{"compound": "Co₃Ir", "space_group": "P6₃/mmc, hexagonal", "method": "DFT (r2SCAN)", "Ir-site Vzz [×10²¹ V/m²]": 0.29, "ηQ(Ir)": 0.00}
{"compound": "BaTe₂", "space_group": "I4/mcm, tetragonal", "method": "r²SCAN+rVV10 and r²SCAN", "electron polaron effective mass [m_0]": 0.51}
{"compound": "Pt₂FeGa", "space_group": "P4/mmm, tetragonal", "method": "DFT (r2SCAN)", "Pt-site Vzz [×10²¹ V/m²]": -17.1, "ηQ(Pt)": 0.99}
{"compound": "CoAuGe₂", "space_group": "R-3m, rhombohedral", "method": "DFT (r2SCAN)", "magnitude of the Au quadrupole coupling constant [MHz]": 368, "maximum gold nuclear quadrupole resonance (NQR) frequency [MHz]": 184}
{"compound": "SrPb₂OsO₆", "space_group": "P2₁/c, monoclinic", "method": "DFT (r2SCAN)", "Os-site Vzz [×10²¹ V/m²]": -7.72, "ηQ(Os)": 0.65, "magnitude of the Os quadrupole coupling constant [MHz]": 161, "maximum osmium nuclear quadrupole resonance (NQR) frequency [MHz]": 85.6}
{"compound": "Y₄PtZn", "space_group": "F-43m, cubic", "method": "DFT (r2SCAN)", "Pt-site Vzz [×10²¹ V/m²]": 40.2, "ηQ(Pt)": 0.00}
{"compound": "WFe₁₄Al", "space_group": "P4/mmm, tetragonal", "method": "DFT (r2SCAN)", "single-crystal elastic constant C44 [GPa]": 84.0, "single-crystal elastic constant C66 [GPa]": 77.8}
{"compound": "Nd(ClO₄)₃", "space_group": "P6₃/m, hexagonal", "method": "DFT (r2SCAN)", "electron polaron effective mass [m_0]": 4.8}
{"compound": "double perovskite Sr₂YTaO₆", "system": "W atom occupying a Ta lattice site", "method": "r²SCAN with HSE06 band edges", "remark": "further charges may be stable", "ZPL energy for hole capture by the 0 charge state [eV]": 4.21, "reorganisation energy λ for hole capture by a centre of charge 0 [eV]": 0.99, "average phonon energy for hole capture in charge state 0 [meV]": 83, "peak emission energy Eem for hole capture at charge 0 (if radiative) [eV]": 3.22, "emission FWHM at room temperature for hole capture in charge state 0 [eV]": 0.70}
{"compound": "Sr₂PdPt₄Si₃", "space_group": "P-4m2, tetragonal", "method": "DFT (r2SCAN)", "universal anisotropy index A^U": 0.95}
{"compound": "RbGaCr2O8", "space_group": "C2/m", "system": "at 300 K", "method": "DFT (r2SCAN)", "100 × τ_4ph⁻¹/τ_total⁻¹ for heat-carrying modes": 11, "100 × κC/(κP + κC)": 18}
{"compound": "Rb₆RhF₁₂", "space_group": "P-1, triclinic", "method": "r²SCAN shifted to the HSE06 gap", "theoretical onset energy in excess of the band gap Eg [eV]": 0.00, "ideal solar cell efficiency for a 0.5 μm thick absorber with direct absorption only [%]": 7.8}
{"compound": "MnPdCuAu", "space_group": "I-4m2, tetragonal", "method": "r²SCAN with spin–orbit coupling", "magnetic anisotropy constant K [MJ/m³]": 0.43, "magnetocrystalline anisotropy energy [meV per magnetic atom]": 0.16}
{"compound": "Ruddlesden–Popper Ba₃Zr₂O₇", "system": "La atom occupying a Ba lattice site, site 4e at 0 0 0.19, in the growth that favours it most", "method": "r²SCAN with HSE06 band edges", "remark": "further charges may be stable", "energy of formation for net charge +1 with the electron chemical potential at the VBM [eV]": -3.46}
{"compound": "Ti₆Rh₅Au", "space_group": "Immm, orthorhombic", "method": "DFT (r2SCAN)", "Au-site Vzz [×10²¹ V/m²]": 8.01, "ηQ(Au)": 0.15, "magnitude of the Au quadrupole coupling constant [MHz]": 106, "maximum gold nuclear quadrupole resonance (NQR) frequency [MHz]": 53.2}
{"compound": "Ca4HfN4", "space_group": "P-1", "method": "DFT (r2SCAN)", "polaronic hole mass [m_0]": 5.2}
{"compound": "Ruddlesden-Popper SrLa2Al2O7", "space_group": "I4/mmm", "system": "V on Al's site", "method": "r²SCAN with HSE06 band edges", "zero-phonon transition energy for electron capture by the q = +2 defect [eV]": 2.20, "lattice relaxation energy for electron capture by the +2 charge state [eV]": 0.98, "average vibrational quantum for electron capture by a centre of charge +2 [meV]": 79, "lower limit on the Huang–Rhys factor for electron capture by a center of charge +2": 12.3, "classical NMP barrier (e⁻ capture, initial charge state +2) [eV]": 0.39, "Eem (radiative e⁻ capture, initial charge +2) [eV]": 1.23}
{"compound": "RhSi₂O(PO₄)₃", "space_group": "P321, trigonal", "system": "at 600 K", "method": "DFT (r2SCAN)", "κL along a [W/(m K)]": 1.9, "b-axis lattice thermal conductivity [W/(m K)]": 1.9}
{"compound": "Cu₂AlBS₄", "space_group": "I-4, tetragonal", "system": "Gd atom occupying a Cu lattice site, site 2c at 0 0.5 0.25", "method": "r²SCAN with HSE06 band edges", "remark": "4f levels left out", "(2+/+) level relative to the valence band maximum [eV]": 1.54, "(2+/+) level's depth below the conduction band minimum [eV]": 1.46, "donor ionization energy (+/0) [eV]": 0.61, "(0/−) level's depth below the conduction band minimum [eV]": 0.26}
{"compound": "InAlP (43.75% In)/AlGaAs (87.5% Al) on a (001) GaAs substrate", "method": "HSE06 with spin–orbit coupling", "electron barrier from the first layer into the second layer [eV]": 0.035}
{"compound": "V2Al", "space_group": "I4/mmm", "method": "DFT (r2SCAN)", "energy above the hull (EAH) [meV atom⁻¹]": 76}
{"compound": "Mn3P4", "space_group": "C2/m", "method": "r²SCAN with spin–orbit coupling", "magnetic anisotropy constant K [MJ/m³]": 0.37, "magnetocrystalline anisotropy energy [meV per magnetic atom]": 0.073}
{"compound": "FeNbO₄", "space_group": "Pnc2, orthorhombic", "method": "r²SCAN with spin–orbit coupling", "mL(Fe) with spins along the a direction [Bohr magnetons]": 0.015, "Fe orbital moment for magnetization along the b axis [Bohr magnetons]": 0.014}
{"compound": "Cr₃Ni₄Rh₄", "space_group": "Immm, orthorhombic", "method": "DFT (r2SCAN)", "theoretical E_gap [eV]": 0.00}
{"compound": "La2Si2O7", "space_group": "C2/m", "system": "interstitial O", "method": "r²SCAN with HSE06 band edges", "(2+/+) level relative to the valence band maximum [eV]": 0.09}
{"compound": "Ba12Ag6Al", "space_group": "Im-3", "method": "DFT (r2SCAN)", "N(EF) [per eV per atom]": 0.71, "γ_band [mJ/(mol K²)]": 31.7}
{"compound": "BaCu₂Au₃", "space_group": "P6/mmm, hexagonal", "system": "197Au Mössbauer parameters", "method": "DFT (r2SCAN)", "quadrupole splitting (QS) at the Au site [mm/s]": 2.64, "Au-site Vzz [×10²¹ V/m²]": 23.4, "ηQ(Au)": 0.63}
{"compound": "TiNiPt₂", "space_group": "P4/mmm, tetragonal", "method": "DFT (r2SCAN)", "Pt-site Vzz [×10²¹ V/m²]": 11.6, "ηQ(Pt)": 0.79}
{"compound": "BaCeAgSeS2", "space_group": "Cmcm", "method": "hybrid DFT (HSE06)", "theoretical direct band gap [eV]": 2.71}
{"compound": "CaGe₄O₉", "space_group": "C2, monoclinic", "system": "Sb atom occupying a Ge lattice site, site 2a at 0 0.69 0, in the growth that favours it most", "method": "r²SCAN with HSE06 band edges", "defect formation energy with EF halfway between the VBM and CBM [eV]": -0.47}
{"compound": "LaCuSn", "space_group": "P63/mmc", "system": "neutral Sn vacancy, Sn-rich", "method": "DFT (r2SCAN)", "remark": "ends as Cu on Sn's site beside a vacancy of Cu", "defect formation enthalpy ΔHf [eV]": 2.67}
{"compound": "Ti₃Mn₄Si₄", "space_group": "Immm, orthorhombic", "method": "r²SCAN with spin–orbit coupling", "mL(Mn) with spins along the a direction [Bohr magnetons]": 0.019, "Mn orbital moment for magnetization along the b axis [Bohr magnetons]": 0.015}